[r²SCAN+SOC] Mg6In2Ga (10-10) (P-62m, No. 189), film 20.8 angstroms in thickness (remark: doubtful: it includes the strain energy of another functional's geometry): surface energy = 0.68 J/m2
[PET-OMat-S (machine-learned potential)] TaW5 (110) (C2/m, No. 12), film 12.0 angstroms in thickness: surface energy = 3.54 J/m2
[r²SCAN+D3(BJ)] NaSO4 (P-1), (001) surface, 11.5 Å film: ionization potential (IP) = 7.71 eV
[HSE06+D3(BJ)] Cu2Sb2Se5 (C2/m, No. 12), two-dimensional (2D) nanosheet, number of layers: 1: work function φ = 5.79 eV
[r²SCAN] V3Cr2 (I4/mmm, No. 139), substitutional W on the Cr site (W_{Cr}), 1 out of 10: substitutional energy = 0.03 eV
[PBEsol] HfTiCoIn (P4mm, No. 99): lattice parameter along the a axis = 2.954 Å, c lattice constant = 7.712 Å, ρ_calc = 9.875 g/cm³, nearest-neighbor distance averaged over all atoms = 2.680 Å, minimum nearest-neighbour distance = 2.524 Å
[PBEsol] Sc2InSe (P63/mmc): single-crystal elastic constant C33 = 124.8 GPa, single-crystal elastic constant C44 = 61.26 GPa, Poisson's ratio (Voigt–Reuss–Hill average) = 0.269, speed of sound (longitudinal, polycrystalline) = 4.914 km/s, transverse wave speed cT in a polycrystalline solid = 2.762 km/s, θD from the mean sound velocity = 327.7 K
[r²SCAN+SOC] ZrAg2 (I4/mmm, No. 139): formation enthalpy = -0.05 eV per atom
[r²SCAN] Ti2Ir2Co2ZnGa (P-4m2, No. 115), substitutional Mn on the Ti site (Mn_{Ti}) (site 2 of 2), 1 out of 8: average DOS within approximately ±0.4 eV of the Fermi level = 0.366 states/eV per atom, degree of spin polarisation around EF = 33.80 %, total magnetic moment per cell = 8.023 μB, largest on-site spin moment = 3.404 μB
[r²SCAN] Pt3Ir2Al (Cmmm, No. 65): average DOS within approximately ±0.4 eV of the Fermi level = 0.967 states/eV per atom
[r²SCAN-L] ordered YGa0.75Al0.25 (Pmm2, No. 25), neutral Xe interstitial defect (Xe_{i}), 32 atoms per supercell, pure elements as reference (remark: doubtful: it includes the strain energy of another functional's geometry): defect formation enthalpy ΔHf = 5.80 eV
[PBEsol] Cs5Hg19 (I4/m, No. 87), substitutional Au on the Hg site (Au_{Hg}) (4-fold site), 1 out of 19: average DOS within approximately ±0.4 eV of the Fermi level = 0.357 states/eV per atom
[PBEsol] M-type GdTaO4 (C2/c, No. 15), substitutional Sc on the Gd site (Sc_{Gd}), 1 out of 4: total magnetic moment per cell = 21 μB, largest on-site spin moment = 6.864 μB
[LDA] TiAg2Al, (110)-oriented film, about 8 Å thick, with niobium in place of the outermost titanium: average DOS within approximately ±0.2 eV of the Fermi level = 0.825 states/eV per atom
[r²SCAN+rVV10] TiMo2RuN4 (P-3m1, No. 164), substitutional F on the N site (F_{N}) (next to 3 Mo and 3 Ru), 1 out of 16: average DOS within approximately ±0.4 eV of the Fermi level = 0.518 states/eV per atom
[PBEsol] ordered Mg0.5Zn0.5O (P3m1, No. 156): average volume per atom = 11.8 Å^3/atom